Simulation summary

Calculations on a surface Si atom (bonded to Co, and to O and 2 Cl of the adsorbate; 1.2 Å above the adsorbate-free surface's top heavy atom) beside reacted WOCl4 (split into Cl2OW (on Co and Si), Cl (on Si) and Cl (on Co and Si)) on bare CoSi2(111), ending in a Si-Co-Si trilayer (coverage 0.91 per nm²) with r²SCAN+rVV10 (remark: other products may be lower) yield a Si-Co bond distance of 2.16 Å, a Si–O bond length to the adsorbate of 1.67 Å, a shortest Si(surface)–Cl(adsorbate) bond length of 2.05 Å and a maximum Si–Cl bond distance to the adsorbate of 2.39 Å.